crystal; system; theory; remark; result
α-cristobalite SiO2(101) with 4.9 single silanols per nm²; "C atom (in C12H15Hf; bonded to H, 2 C and Hf; one of 8 alike) of the adsorbed product of the step O-Hf(MeCp)2(OMe)* → O-HfH(MeCp)2* + H2C=O (earlier: Hf(MeCp)2Me(OMe) binds at O-H and loses Me as CH4), coverage 0.61 per nm²"; HSE06 ΔSCF on r2SCAN+rVV10 geometries; "not checked against measurements; the product may have lower forms"; core-level C 1s binding-energy shift (relative to C bonded to H, 2 C and Hf in gaseous Hf(MeCp)2Me(OMe), 1.42, 1.42 and 2.50 Å from its heavy neighbours) 0.46 eV
amorphous HfO₂ with 6.7×10¹⁴ OH/cm²; "reaction [C2H5S]* + HfCl4 → Cl* + [C2H5S]HfCl3 at a full inhibitor layer of ethanethiol (bound by EtSH + OH* → C2H5S* + H2O; 3.3 per nm²), 1.19 nm² cell, gas at 10 Pa"; transition-state theory on optB88-vdW//r2SCAN+rVV10; "not checked against measurements; from a constrained structure, not a true saddle; one patch of a glass that a learned potential made; the constraint may raise the top; the products lie above the transition state; with estimated vibrations"; base-10 logarithm of the unimolecular rate constant from the adsorbed state in s⁻¹ at 250 °C 4.6
gaseous TaCl3(NEtMe)⁻; singlet, anion of: trichloro(ethylmethylamido)tantalum; PBE0-D3(BJ)//ωB97X-D3(BJ); a ground state's spin is unsure; singlet–triplet electronic energy gap (ET − ES) -0.01 eV
amorphous In-Zn oxide (In:Zn = 1:5); "O atom (bonded to 1 In and 3 Zn; 3.28 Å from the defect) at an O vacancy (charge 0; the missing O was bonded to 3 In; nearest metals In at 1.8 Å, In at 1.9 Å, In at 2.3 Å, Zn at 3.1 Å and Zn at 3.2 Å)"; r²SCAN; "not checked against measurements; a learned potential made the glass; with the core hole its sign may differ"; "O 1s binding energy shift in the initial-state approximation, relative to the O mean in the pristine film 0.23 eV; initial-state contribution to the O 1s binding energy shift, referenced to the same atom with no defect present 0.02 eV"